Simulation summary

CoNiZn<sub>2</sub> in P4/mmm, tetragonal by RPA@PBEsol (remark: doubtful: it includes the strain energy of another functional's geometry) => formation energy -0.08 eV per atom
Au<sub>3</sub>GaSb<sub>2</sub> in I4/mmm, tetragonal by HSE (remark: doubtful: it includes the strain energy of another functional's geometry) => formation energy -0.02 eV per atom
HfPdTe<sub>4</sub> in P-3m1, trigonal by rSCAN => formation energy -0.63 eV per atom
HfPd2Al in P63/mmc by LAK => formation energy -0.71 eV per atom
Sn<sub>4</sub>Ge<sub>3</sub>PbSi<sub>2</sub> in R3m, rhombohedral by rev-vdW-DF2 => formation energy 0.19 eV per atom
Hf<sub>3</sub>ZrS<sub>8</sub> in P-3m1, trigonal by LDA => formation energy -1.82 eV per atom
FeNi<sub>2</sub>HgN in P4/mmm, tetragonal by SevenNet-l3i5 (machine-learned potential) => formation energy 0.05 eV per atom
Sr<sub>4</sub>Ag<sub>3</sub>AuBi<sub>4</sub> in Cm, monoclinic by vdW-DF-cx (remark: doubtful: it includes the strain energy of another functional's geometry) => formation energy -0.65 eV per atom
Sn<sub>3</sub>GeO<sub>8</sub> in Immm, orthorhombic by r²SCAN+rVV10 (remark: doubtful: it includes the strain energy of another functional's geometry) => formation energy -1.94 eV per atom
GaAl<sub>2</sub>B<sub>2</sub>N<sub>5</sub> in Imm2, orthorhombic by HSE => formation energy -0.96 eV per atom
AgSn<sub>4</sub> in Ccce, orthorhombic by HSE => formation energy 0.12 eV per atom
Ti<sub>2</sub>CuAl<sub>3</sub> in P3m1, trigonal by HSE => formation energy -0.13 eV per atom
Zr2Pd4ZnAl in P-3m1 by r²SCAN => formation energy -0.77 eV per atom
Ba<sub>2</sub>AuSb in P4/mmm, tetragonal by HSE (remark: doubtful: it includes the strain energy of another functional's geometry) => formation energy -0.94 eV per atom
YNb3Al8 in R3m by MACE-MPA-0 (machine-learned potential) => formation energy -0.34 eV per atom
Sc<sub>4</sub>HfZrCo<sub>6</sub> in I4/mmm, tetragonal by GGA-PBEsol => formation energy -0.37 eV per atom